Simulation summary

| crystal | symmetry | method | result |
|---|---|---|---|
| orthorhombic AgGa₃Mg₄ | Pmma, No. 51 | r²SCAN | volume 18.4 Å³ per atom |
| tetragonal Ca₂FInO₃ | P4/nmm, No. 129 | r²SCAN | formation energy -2.75 eV per atom |
| RbNaPbO3 | C2/c | HSE | calculated least direct gap 2.66 eV; calculated band gap with spin-orbit coupling 2.68 eV; calculated least direct gap with spin-orbit coupling 2.68 eV |
| tetragonal AuBa₂Pt₃Sn₄ | P-4m2, No. 115 | r²SCAN | field gradient Vzz (Ba) 2.01 ×10²¹ V/m²; field gradient's asymmetry (Ba) 0.42; quadrupole coupling size (Ba) 11.5 MHz; highest NQR line (Ba) 5.91 MHz |
| monoclinic Au₂PtSr₂ | C2/m, No. 12 | r²SCAN | formation energy -0.81 eV per atom |
| trigonal BrCaCl | P3m1, No. 156 | r2SCAN+rVV10 | electron mass (in the ab plane) 0.77 m_e; electron mass (along c) 1.8 m_e |
| tetragonal Al₅NbRh₂Ti₂ | P4/mbm, No. 127 | r²SCAN | quadrupole coupling size (Nb) 31.8 MHz; highest NQR line (Nb) 5.30 MHz; field gradient Vzz (Rh) -2.06 ×10²¹ V/m²; field gradient's asymmetry (Rh) 0.58 |
| AgP2 | P21/c | r²SCAN | bulk modulus 72 GPa |